Calculated properties

Crystal, Space group, System, Method, Change of net moment [μB]
Sr2GaMoO6, "P21/c, monoclinic", "neutral oxygen monovacancy, Wyckoff position 4e at (0.29, -0.0, 0.25), O-rich limit", r2SCAN+U, 2